crystal & case & theory & remark & stable defect charge state q from VBM to CBM of Si [e] \\
\hline
normal Si-Si bond close to the Si(001)/SiO$_{2}$ interface in model 3 & 1.6 Å into the Si from interface 1 & DFT-HSE06 & one site in one model; shallow levels aren't counted & 0.00 \\